Computed values

compound & case & method & net spin moment inside the atomic spheres of the OH at 7.74 fs [μ_B] & net spin moment inside the atomic spheres of the OH at 16.45 fs [μ_B] & net spin moment inside the atomic spheres of the OH at 25.45 fs [μ_B] & net spin moment inside the atomic spheres of the OH at 37.45 fs [μ_B] & net spin moment inside the atomic spheres of the OH at 50.95 fs [μ_B] \\
\hline
hydroxylated wurtzite ZnO(0001), with 5.6 bridging OH per nm² & recoil ejection of OH from the surface, kick along the outward normal to the group OH as a whole, which has 3 O-Zn bonds to the surface and whose O lies 0.96 Å below the highest atom, 1.08 nm² cell at 0 K, one trajectory after a recoil of 4.499 eV & r²SCAN molecular dynamics & 0.00 & 0.00 & 0.00 & 0.00 & 0.34 \\